Calculated properties

- diffusion of the Si vacancy along the coincidence interface of tetragonal MoSi2(110) with Si-terminated 3C-SiC(111), 4:9 coincidence cell, rotation angle 0.1°, SiC strained by -2% and -2.3%: RPBE (remark: the same calculation in r2SCAN missed its lab check; an idealized interface) point-defect segregation energy from bulk MoSi2 (negative if exothermic) -0.94 eV